Simulation summary

a single Ru adatom at an A step (with a square microfacet) of Au(111) | RPBE (remark: the same calculation in r2SCAN+rVV10 missed its lab check on metal adatoms; the adatom is metastable, as it's lower once it enters or rearranges the surface) | adsorption energy at the step's foot, from the free atom (negative if bound): -3.410 eV
Ru/Pd(111) (single adatom, B step, triangular microfacet) | r²SCAN+rVV10 (remark: this method missed its lab check on metal adatoms; the adatom is metastable, as it's lower once it enters or rearranges the surface; the slab's magnetism may be an artefact) | adsorption energy at the step's foot, from the free atom (negative if bound): -5.242 eV
single Ru adatom at a type-A step edge (square microfacet) of Ru(0001) with every third edge atom replaced by Mn | RPBE (remark: the same calculation in r2SCAN+rVV10 missed its lab check on metal adatoms; the added element's arrangement is assumed) | adsorption energy at the step's foot, from the free atom (negative if bound): -5.735 eV
single Zr atom adsorbed at an A-type, square-microfaceted step of Ti(0001) | r²SCAN+rVV10 (remark: this method missed its lab check on metal adatoms) | adsorption energy at the step's foot, from the free atom (negative if bound): -5.807 eV
Fe/Mo(110), single adatom at a close-packed step | r²SCAN+rVV10 (remark: this method missed its lab check on metal adatoms; the slab's magnetism may be an artefact) | adsorption energy at the step's foot, from the free atom (negative if bound): -4.789 eV
Cr/Ir(111) (single adatom, B step, triangular microfacet) | r²SCAN+rVV10 (remark: this method missed its lab check on metal adatoms; the program warned about an electronic state) | adsorption energy at the step's foot, from the free atom (negative if bound): -4.274 eV
Sn/Ag(111) (single adatom, B step, triangular microfacet) | r²SCAN+rVV10 (remark: this method missed its lab check on metal adatoms; the adatom is metastable, as it's lower once it enters or rearranges the surface) | adsorption energy at the step's foot, from the free atom (negative if bound): -3.878 eV
a single Sb adatom at an A step (with a square microfacet) of Ni(111) | RPBE (remark: not checked against measurements) | adsorption energy at the step's foot, from the free atom (negative if bound): -4.228 eV
Sb/Cu(100), single adatom at a close-packed step | RPBE (remark: not checked against measurements) | adsorption energy at the step's foot, from the free atom (negative if bound): -3.304 eV